Relaxed structures from a DFT study of the gas-phase oxygen transfer Rh(CH2CHCH2)(CO)2 + N2O → RhO(CH2CHCH2)(CO)2 + N2

They can include metastable forms and fragments. Learned potentials proposed many of the starting structures.

A free molecule (5 C, 5 H, 3 O and 1 Rh atoms, singlet), relaxed in ωB97X-D3(BJ):
14
pbc="F F F"
Rh 0.62 -0.56 -0.092
C -0.369 1.213 -0.922
H -0.575 1.222 -1.996
H 0.221 2.057 -0.553
C -1.265 0.549 -0.058
H -2.093 -0.025 -0.487
C -0.869 0.299 1.272
H -0.321 1.063 1.831
H -1.458 -0.392 1.88
C 2.126 0.452 0.673
O 3.059 0.937 1.087
C -0.33 -2.092 -0.947
O -0.749 -3.022 -1.432
O 2.002 -1.701 -0.255

A free molecule (5 C, 5 H, 3 O and 1 Rh atoms, triplet), relaxed in ωB97X-D3(BJ):
14
pbc="F F F"
Rh 0.492 0.679 -0.145
C -0.262 -1.22 0.75
H -0.271 -1.99 -0.027
H 0.146 -1.539 1.713
C -1.256 -0.208 0.73
H -1.531 0.312 1.654
C -1.634 0.324 -0.528
H -2.269 1.213 -0.562
H -1.703 -0.339 -1.395
C 1.182 -0.391 -1.707
O 1.567 -0.973 -2.601
C 2.079 0.814 1.023
O 2.982 0.837 1.709
O 0.478 2.48 -0.615
